Calculated properties

hexagonal Ge₃Si(10-10) surface (P6₃mc) (H-passivated thin film, t = 13.7 Å) was studied in HSE06@PBE, where its electron affinity χ equals 3.4 eV.